Simulation summary

Al₂As₄In₄NSb [Pm] (+1.5% [100] uniaxial strain) was studied in PET-MAD-S 1.6 (machine-learned potential), where its lowest zone-center optical phonon frequency (negative if imaginary) equals 33.59 cm^-1.
Within rVV10, Br₃HgLi [C2/m] ((001) biaxial strain, ε_∥ = +1%, ε_⊥ = 0) is found to have a lowest zone-center optical phonon frequency (negative if imaginary) of 14.22 cm^-1.
Cl₆CsPb₂Rb [Pmn2₁] was studied in r²SCAN, where its lowest zone-center optical phonon frequency (negative if imaginary) equals 22.21 cm^-1, its mean high-frequency relative permittivity equals 3.231 and its mean long-wavelength refractive index equals 1.797.
GeP₄Pb₂Sn [I4̄] (same cell size and shape as Cd₂SnGeP₄) was studied in GGA-PBEsol, where its lowest zone-center optical phonon frequency (negative if imaginary) equals -92.44 cm^-1.
Within LDA, BrI₃Mg₂ [Pm] (+1.5% [010] uniaxial strain) is found to have a lowest zone-center optical phonon frequency (negative if imaginary) of 64.66 cm^-1.
CuNb₃Ru₄ [I4/mmm] was studied in MACE-MPA-0 (machine-learned potential), where its lowest zone-center optical phonon frequency (negative if imaginary) equals 98.73 cm^-1.
CdO [I4/m] (+3.6% uniaxial strain along [100]) was studied in GGA-PBEsol, where its lowest zone-center optical phonon frequency (negative if imaginary) equals 40.38 cm^-1.
Within GGA-PBEsol, Ag2PdF3Br [Amm2] is found to have a lowest zone-center optical phonon frequency (negative if imaginary) of -34.61 cm^-1.